compound	symmetry	theory	AFQMC correction to the cohesive energy [eV per atom]
Y2O2Te	I4/mmm, no. 139	AFQMC on cohesion (against r²SCAN)	0.11